[HSE] SiC (space group P63mc), Au migration by the interstitial mechanism, 4H, charge +1: migration energy for two-dimensional diffusion in the (0 0 1) plane = 0.86 eV
[HSE] alpha-Al2O3, Y_Al–Ca_Al center: pair binding energy for p-type limit, EF = Ev (energy cost of separating the pair) = -0.19 eV, pair binding energy for EF = Ev + Eg/2 (energy cost of separating the pair) = 0.07 eV, pair binding energy for n-type limit, EF = Ec (energy cost of separating the pair) = 0.07 eV, pair binding energy for neutral defects (energy cost of separating the pair) = 0.26 eV